Calculations on RuF_ads → Ru_ads + F_ads on RuAl(100), Al-terminated with rev-vdW-DF2 (remark: an earlier saddle may be higher) yield a Ru-F distance in the transition state (breaking bond) of 3.14 Å, a magnitude of the transition state's imaginary frequency (rigid slab) of 80 cm-1, a net Bader charge on the adsorbate in the transition state of -2.79 e and a zero-point correction to the forward barrier of -0.01 eV.
Calculations on the reaction RuF* + H* → Ru* + HF* on Ru/Si-terminated CsCl-type RuSi(110) with rev-vdW-DF2 (remark: the saddle is only one stage's, and another may be higher; DFT didn't follow the whole path) yield a Ru-F distance in the transition state (breaking bond) of 4.42 Å, a F-H distance in the transition state (forming bond) of 0.94 Å, a magnitude of the transition state's imaginary frequency (rigid slab) of 78 cm-1, a net Bader charge on the adsorbate in the transition state of -0.68 e and a zero-point correction to the forward barrier of 0.04 eV.
Calculations on splitting of RuH(PF3)2* into co-products RuH(PF3)* and PF3* on the (0001) face of ruthenium with rev-vdW-DF2 yield a Ru-F distance in the transition state (breaking bond) of 2.60 Å, a magnitude of the transition state's imaginary frequency (rigid slab) of 201 cm-1, a net Bader charge on the adsorbate in the transition state of -0.32 e and a zero-point correction to the forward barrier of -0.01 eV.